First-principles data

compound & space group & case & theory & remark & result \\
\hline
intermetallic W$_3$Au & Pm-3n, cubic & +1.6% strain along the [111] axis, no transverse cell relaxation & EAM (force field) & - & E(ε) − E(0) 6.340 meV per atom; applied uniaxial stress (σ > 0 for tension) 7.401 GPa \\
Pb$_3$ZrTiSnO$_9$ & Cm, monoclinic & -1% (010) biaxial strain & PET-OMAD-S (machine-learned potential) & - & E(ε) − E(0) 1.706 meV per atom; mean biaxial stress (tension positive) -2.063 GPa \\
manganese germanide Mn$_3$Ge & P6$_3$/mmc, hexagonal & uniaxially strained by +1.6% along [1-100] & SevenNet-0 (machine-learned potential) & - & E(ε) − E(0) 1.050 meV per atom; applied uniaxial stress (σ > 0 for tension) 1.796 GPa \\
TiNbN2 & P4/mmm & +1.6% biaxial strain in the (001) plane & vdW-DF-cx & doubtful & E(ε) − E(0) 10.98 meV per atom \\
LaHfSbO$_6$ & P312, trigonal & -1% (11-20) biaxial strain & SevenNet-0 (machine-learned potential) & - & E(ε) − E(0) 1.645 meV per atom; mean biaxial stress (tension positive) -1.818 GPa \\
Zr5Ni4Al & P4/m & -0.8% uniaxial strain along [110] & EAM (force field) & - & E(ε) − E(0) 0.157 meV per atom; applied uniaxial stress (σ > 0 for tension) -0.349 GPa \\
AlBiS & Cmc21 & -1% biaxial strain in the (001) plane & vdW-DF & doubtful & E(ε) − E(0) 1.375 meV per atom \\
Mg$_6$BiSbN & F-43m, cubic & +2% (001) biaxial strain & PET-OMat-S (machine-learned potential) & - & E(ε) − E(0) 1.874 meV per atom; mean biaxial stress (tension positive) 0.741 GPa \\